First-principles data

Mn2OsSi in Pmmm, +2.4% biaxial strain in the (100) plane, other dimensions held by DFT (r2SCAN) (remark: doubtful: the run may have ended in a false, metastable or unconverged electronic or spin state) => net magnetization 1.56 μ_B/atom
trigonal SrCaAg2P2 in P-3m1, trigonal by PET-OMAD-S (machine-learned potential) (remark: without LO-TO splitting) => maximum zone-center phonon frequency (no LO-TO splitting) 264 cm⁻¹
CuInTe2 in I-42d, -1.5% biaxial strain in the (110) plane by hybrid DFT (HSE06) => theoretical band gap 1.03 eV; vs measured: CuInTe2 (I-42d): band gap 0.97 eV (single crystal, 300 K, direct, n-type, In-annealed, optical absorption)
rhombohedral LaLiSTe in R-3m, rhombohedral, +1.5% biaxial strain parallel to (10-10) by BEEF-vdW (remark: without LO-TO splitting) => maximum zone-center phonon frequency (no LO-TO splitting) 377 cm⁻¹
monoclinic Ba2CaNbO6 in C2/m, monoclinic by MS-PBEl => electronic density of states near the Fermi level (within about 0.2 eV) 0.909 states/eV per atom
HfAgNiAl in P63mc by DFT (r2SCAN) => theoretical density 9.559 g/cm^3, mean distance to the closest neighbouring atom 2.599 angstrom, cell length a 4.241 angstrom, c 8.296 angstrom, mean distance between the silver site and the 11 closest atoms 2.762 angstrom
tetragonal Zr2Ir in I4/mcm, tetragonal by OFR2 => cell volume per atom 19.9 Å^3/atom
rhombohedral CsRb2TlCl6 in R3, rhombohedral by SG4 => lowest optical phonon frequency at Γ (imaginary shown as negative) 38.00 cm⁻¹, ⟨ε∞⟩ 2.625, orientationally averaged refractive index in the long-wavelength limit 1.620, refractive index difference ne − no -0.007
trigonal BeMn3Te4 in P3m1, trigonal by DFT (r2SCAN) (remark: not the ground state) => lowest optical phonon frequency at Γ (imaginary shown as negative) 26.97 cm⁻¹
orthorhombic ordered InP0.6As0.4 in Imm2, orthorhombic by DFT (PBEsol) => polycrystalline shear modulus in the Voigt-Reuss-Hill approximation 29.96 GPa, aggregate Young's modulus Y (VRH) 77.41 GPa, Voigt-Reuss-Hill Poisson ratio ν_VRH 0.292, Vickers hardness (empirical model) 4.525 GPa, aggregate compressional wave velocity VP 4.461 km s⁻¹
trigonal AgSnGaF6 in P3, trigonal by RS-DDH => theoretical direct gap Eg,dir 6.591 eV
tetragonal La4AuGa in P4/mmm, tetragonal by DFT (PBEsol) => cell volume per atom 27.5 Å^3/atom
trigonal Hf3NbC2Si2 in P3m1, trigonal by LDA (VWN) => electronic density of states near the Fermi level (within about 0.2 eV) 0.466 states/eV per atom
Sr2TiAlO6 in Fm-3m by DFT (PBEsol) => lowest optical phonon frequency at Γ (imaginary shown as negative) 141.0 cm⁻¹, electron-phonon coupling strength λ 0.155, average distance an electron travels between collisions at 300 K 7.491 nm
Na2InSbIBr5 in P1 by DFT (r2SCAN) => cell volume per atom 34.7 Å^3/atom
tetragonal Ag2CaSnSe4 in I-42m, tetragonal by DFT (PBEsol) (remark: without LO-TO splitting) => maximum zone-center phonon frequency (no LO-TO splitting) 225 cm⁻¹
SrGe2Te3 in P-3m1 by DFT (PBEsol) (remark: doubtful) => ⟨ε∞⟩ 20.34, orientationally averaged refractive index in the long-wavelength limit 4.509
trigonal CGeSi4 in P3m1, trigonal by DFT (PBEsol) => heat of formation 0.30 eV per atom
monoclinic Ca2La4Co3Ni in Cm, monoclinic by DFT (LDA) => electronic density of states near the Fermi level (within about 0.4 eV) 1.218 states/eV per atom
orthorhombic B5PAs2Sb2 in Imm2, orthorhombic by hybrid DFT (HSE06) (remark: without LO-TO splitting) => maximum zone-center phonon frequency (no LO-TO splitting) 734 cm⁻¹
trigonal Sr3Li2Mg2P4 in P-3m1, trigonal by DFT (r2SCAN) => heat of formation -1.16 eV per atom
tetragonal HfMnAu4 in P4/mmm, tetragonal, at 4 gigapascals by DFT (r2SCAN) => electronic density of states near the Fermi level (within about 0.2 eV) 0.344 states/eV per atom, electron spin polarization in an energy window around EF 15.10 %, maximum local spin moment 4.284 Bohr magnetons
orthorhombic Hf2Zn2Sn in Cmmm, orthorhombic by DFT (r2SCAN) => electronic density of states near the Fermi level (within about 0.2 eV) 0.431 states/eV per atom, orientationally averaged unscreened plasma frequency 3.687 eV, direction-averaged ρλ 18.09 10⁻¹⁶ Ω m²
orthorhombic Mn3Ga2Al in Cmmm, orthorhombic by DFT (r2SCAN) (remark: without LO-TO splitting) => maximum zone-center phonon frequency (no LO-TO splitting) 329 cm⁻¹